Computed values

Q: What does optB88-vdW give for CaAg₄P₂ (001) (P4₂/mnm) (8.2 Å film)?
A: The calculated band gap is 0.00 eV.

Q: What does r2SCAN+D3(BJ) give for CaSn₂S₅ (Pmmn)?
A: The calculated band gap is 1.61 eV.

Experimentally, bulk ZnTe (F-43m) has a band gap of 2.26 eV (298 K).
Task: estimate the LAK result for sphalerite ZnTe (110) (8.6 Å film).
Answer: calculated band gap 2.39 eV

Task: estimate the DFT-PBEsol result for SrRuP (100) (P4/nmm) (4.0 Å film).
Answer: calculated band gap 0.00 eV

Q: What does DFT-HSE06 give for PtIn₅ (100) (I4/mcm) (7.0 Å film)?
A: The calculated band gap is 0.00 eV.

Q: What does DFT (LDA) give for the (11-20) surface of MgCdSe2 (R-3m) (3.9 Å film)?
A: The calculated band gap is 1.18 eV.

Q: What does WC give for Mg₄Hf₃ZrRh₄Ga₄ (P4̄3m)?
A: The calculated band gap is 0.00 eV.

Q: What does HISS give for Ca₃ZrPd₄ (110) (P4/mmm) (4.8 Å film)?
A: The calculated band gap is 0.00 eV.

Task: estimate the DFT-PBEsol result for scheelite ErVO₄ (001) (8.3 Å film) (remark: doubtful: the run may have ended in a false, metastable or unconverged electronic or spin state).
Answer: calculated band gap 0.43 eV

Task: estimate the rMS-RPBEl result for the (100) surface of TaPd3 (Pmmn) (6.8 Å film).
Answer: calculated band gap 0.00 eV

Q: What does DFT (LDA) give for the (10-10) surface of Ni5Al (P-62m) (11.2 Å film)?
A: The calculated band gap is 0.00 eV.

Task: estimate the DFT-HSE06 result for Ga₂AlAsSe₃ (010) (Cm) (5.8 Å film) (remark: doubtful: the cell's symmetry or starting geometry may have kept it from a lower structure).
Answer: calculated band gap 1.34 eV

Q: What does DFT-HSE06 give for a film with its surfaces parallel to the (112̄0) planes of La₆Co₂Pd (about 14 Å thick ({10-10} on the underlying hexagonal axes))?
A: The calculated band gap is 0.00 eV.

Task: estimate the DFT-HSE06 result for Au₂In (101) (I4/mcm) (11.4 Å film).
Answer: calculated band gap 0.00 eV

Q: What does DFT-HSE06 give for the (10-10) surface of La6GaSn2 (P-62m) (14.1 Å film)?
A: The calculated band gap is 0.00 eV.

Q: What does DFT-HSE06 give for SrLaAgSTe₂ (010) (Cmcm) (21.6 Å film)?
A: The calculated band gap is 1.79 eV.